PrHg2 (space group P6/mmm, No. 191) by r²SCAN (remark: not the ground state) => highest spin magnetic moment among all atomic sites 2.142 Bohr magnetons